Computed values

formula  system  functional  remark  result
amorphous indium gallium oxide with an atomic In:Ga ratio of 1:1  In atom (bonded to 6 O; 3.80 Å from the defect) at an O vacancy holding one H (charge +1; as H on metal; the missing O was bonded to 3 In and 1 Ga; nearest metals Ga at 1.8 Å, In at 2.3 Å, In at 2.4 Å, Ga at 3.2 Å and In at 3.3 Å)  HSE06 on r2SCAN geometries  such values missed their lab check, which had only other elements; a learned potential made the glass  QCC C_Q for In-115 -207 MHz
amorphous mixed oxide of indium, gallium and zinc in the atomic proportions 2:1:2  In atom (bonded to 5 O; to 6 O without the defect; 3.62 Å from the defect) at an O vacancy holding one H (charge -1; as H on metal; the missing O was bonded to 2 In and 2 Zn; nearest metals In at 2.2 Å, In at 2.2 Å, Zn at 2.5 Å, Zn at 2.9 Å and Zn at 3.0 Å)  DFT-r2SCAN  such values missed their lab check, which had only other elements; a learned potential made the glass; it may ionize in a larger cell; metals trap two of the electrons, and in HSE06 such forms are almost never as stable as charge +1; includes a lasting rearrangement of the glass; the sign means little, as η is near 1  QCC C_Q for In-115 311 MHz; EFG asymmetry parameter η 0.92
InGaZnO₄ in the amorphous state  In atom (bonded to 5 O; 3.85 Å from the defect) at interstitial H (charge +1; as a hydroxyl; nearest metals Ga at 2.3 Å, In at 2.7 Å, In at 2.8 Å, Ga at 2.8 Å and In at 3.0 Å)  LAK on r2SCAN geometries  such values missed their lab check, which had only other elements; a learned potential made the glass  QCC C_Q for In-115 330 MHz
In₂O₃ in the amorphous state  In atom (bonded to 6 O at 2.06 to 2.32 Å), defect-free, quenched sample 3  DFT-r2SCAN  such values missed their lab check, which had only other elements; a learned potential made the glass  QCC C_Q for In-115 -277 MHz; EFG asymmetry parameter η 0.41
amorphous mixed oxide of indium, gallium and zinc in the atomic proportions 1:1:4  In atom (bonded to 4 O; 3.43 Å from the defect) at an O vacancy (charge 0; the missing O was bonded to 4 Zn; nearest metals Zn at 1.7 Å, Zn at 1.8 Å, Zn at 2.0 Å, Zn at 2.1 Å and Zn at 2.8 Å)  HSE06 on r2SCAN geometries  such values missed their lab check, which had only other elements; a learned potential made the glass  QCC C_Q for In-115 -183 MHz
amorphous mixed oxide of indium, gallium and zinc in the atomic proportions 5:1:3  In atom (bonded to 5 O; 3.70 Å from the defect) at an O vacancy (charge +2; the missing O was bonded to 3 In; nearest metals In at 2.1 Å, In at 2.4 Å, In at 2.5 Å, Ga at 3.1 Å and Zn at 3.5 Å)  HSE06 on r2SCAN geometries  such values missed their lab check, which had only other elements; a learned potential made the glass  QCC C_Q for In-115 87 MHz
amorphous mixed oxide of indium, gallium and zinc in the atomic proportions 4:1:1  In atom (bonded to 6 O; 3.83 Å from the defect) at an O vacancy holding one H (charge +1; as H on metal; the missing O was bonded to 2 In, 1 Ga and 1 Zn; nearest metals In at 2.1 Å, Ga at 2.1 Å, In at 2.2 Å, Zn at 2.4 Å and Zn at 3.4 Å)  HSE06 on r2SCAN geometries  such values missed their lab check, which had only other elements; a learned potential made the glass; the sign means little, as η is near 1  QCC C_Q for In-115 225 MHz
amorphous mixed oxide of indium, gallium and zinc in the atomic proportions 2:1:1  In atom (with a share of the trapped electrons; neighbours O at 2.07, 2.17 and 2.18 Å; nearest metal In at 2.97 Å; 4.15 Å from the defect) at interstitial H (charge -1; as a hydroxyl; nearest metals Zn at 2.4 Å, Zn at 2.5 Å, In at 2.6 Å, In at 2.8 Å and In at 3.0 Å)  LAK on r2SCAN geometries  such values missed their lab check, which had only other elements; a learned potential made the glass; metals trap two of the electrons, and in HSE06 such forms are almost never as stable as charge +1  QCC C_Q for In-115 298 MHz; EFG asymmetry parameter η 0.89
amorphous mixed oxide of indium, gallium and zinc in the atomic proportions 2:1:3  In atom (bonded to 6 O; 3.12 Å from the defect) at interstitial H (charge +1; as a hydroxyl; nearest metals In at 2.3 Å, Zn at 2.5 Å, In at 2.6 Å, Zn at 3.0 Å and In at 3.1 Å)  LAK on r2SCAN geometries  such values missed their lab check, which had only other elements; a learned potential made the glass  QCC C_Q for In-115 -186 MHz
amorphous In-Ga-Zn oxide (In:Ga:Zn = 3:1:1)  In atom (bonded to 6 O at 2.08 to 2.35 Å), defect-free, quenched sample 2  LAK on r2SCAN geometries  such values missed their lab check, which had only other elements; a learned potential made the glass; the sign means little, as η is near 1  QCC C_Q for In-115 -207 MHz
amorphous mixed oxide of indium, gallium and zinc in the atomic proportions 10:1:1  In atom (bonded to 4 O; to 5 O without the defect; 3.63 Å from the defect) at an O vacancy holding one H (charge +1; as H on metal; the missing O was bonded to 4 In; nearest metals In at 2.1 Å, In at 2.2 Å, In at 2.3 Å, In at 2.6 Å and In at 3.5 Å)  LAK on r2SCAN geometries  such values missed their lab check, which had only other elements; a learned potential made the glass  QCC C_Q for In-115 -291 MHz
amorphous mixed oxide of indium, gallium and zinc in the atomic proportions 1:3:6  In atom (bonded to 6 O at 2.11 to 2.36 Å), defect-free, quenched sample 4  HSE06 on r2SCAN geometries  such values missed their lab check, which had only other elements; a learned potential made the glass  QCC C_Q for In-115 174 MHz